Calculated properties

At the r2SCAN, averaged at 300 K level, SnGeI$_4$ (P2$_1$/m) shows an average effective mass of holes of 0.65 m_0.

According to r2SCAN+rVV10, averaged at 300 K, RbAg$_3$TeSe (C2/m) has an average effective mass of holes of 0.66 m_0.

At the r2SCAN, averaged at 300 K level, PdZr$_2$SeS$_3$ (Pm) shows an average effective mass of holes of 0.58 m_0.

According to r2SCAN+rVV10, averaged at 300 K, SbSeI (P3m1) has an average effective mass of holes of 0.67 m_0.

At the r2SCAN, averaged at 300 K level, CsZnScSe$_3$ (Cmcm) shows an average effective mass of holes of 0.62 m_0.

According to r2SCAN+rVV10, averaged at 300 K, CsGeIBr2 (P31) has an average effective mass of holes of 0.18 m_0.

According to r2SCAN+rVV10, averaged at 300 K, Na$_2$GeSeCl$_2$ (Pmn2$_1$) has an average effective mass of holes of 0.21 m_0.

According to r2SCAN, averaged at 300 K, AuCl (P4$_2$/ncm) has an average effective mass of holes of 0.74 m_0.

At the r2SCAN+rVV10, averaged at 300 K level, BiSI (P4/nmm) shows an average effective mass of holes of 1.08 m_0.

According to PBE, averaged at 300 K, InAsO4 (Cmcm) has an average effective mass of holes of 2.05 m_0.

At the r2SCAN, averaged at 300 K level, chalcopyrite CuInTe$_2$ shows an average effective mass of holes of 0.524 m_0. As measured, it has a hole mass of 0.158 m_e (chalcopyrite, split-off, optical).

According to r2SCAN+rVV10, averaged at 300 K, CdSb (Pbca) has an average effective mass of holes of 0.23 m_0. In experiments on it, the hole mass is 0.1 m_e (300 K).

At the r2SCAN, averaged at 300 K level, LiGa$_3$Sb$_2$Se$_2$ (P$\bar{4}$m2) shows an average effective mass of holes of 0.41 m_0.

According to r2SCAN, averaged at 300 K, ScTeCl (Cmcm) has an average effective mass of holes of 0.36 m_0.

At the r2SCAN+D4, averaged at 300 K level, α-MoO3 (Pnma) shows an average effective mass of holes of 1.75 m_0.

According to r2SCAN, averaged at 300 K, Cs$_3$TlCl$_4$ (R3m) has an average effective mass of holes of 0.924 m_0.

According to r2SCAN+rVV10, averaged at 300 K, Rb2Hg3Se4 (P-1) has an average effective mass of holes of 1.14 m_0.

At the r2SCAN+D3, averaged at 300 K level, SbBr$_3$ (P31c) shows an average effective mass of holes of 1.243 m_0.

At the r2SCAN+rVV10, averaged at 300 K level, PbHfS$_3$ (Pnma) shows an average effective mass of holes of 1.00 m_0.

At the a calculation of effective masses (r2SCAN on HSE06's structure, without spin-orbit coupling) level, Ca$_6$SiN$_2$Se (Imm2) shows an average effective mass of holes of 0.42 m_0, an electron density-of-states effective mass of 0.59 m_0, a m*$_e$ along the lightest axis of 0.35 m_0, a maximum directional electron effective mass of 0.43 m_0, an energy separation to the next conduction band at the CBM of 0.01 eV and a density of states effective mass of holes m$_{dh}$ of 0.69 m_0.

According to r2SCAN+rVV10, averaged at 300 K, Cu$_3$TeI (Pmm2) has an average effective mass of holes of 0.55 m_0.

According to r2SCAN+rVV10, averaged at 300 K, Zn2SbI (P-4m2) has an average effective mass of holes of 0.51 m_0.

According to a calculation of effective masses (r2SCAN on HSE06's structure, without spin-orbit coupling), monoclinic GaAlO$_3$ has an average effective mass of holes of 3.53 m_0, an electron density-of-states effective mass of 0.35 m_0, a m*$_e$ along the lightest axis of 0.32 m_0, a maximum directional electron effective mass of 0.38 m_0, an energy separation to the next conduction band at the CBM of 2.32 eV and a density of states effective mass of holes m$_{dh}$ of 4.79 m_0.

According to r2SCAN, averaged at 300 K, ScIn(BO$_3$)$_2$ (R$\bar{3}$) has an average effective mass of holes of 1.73 m_0.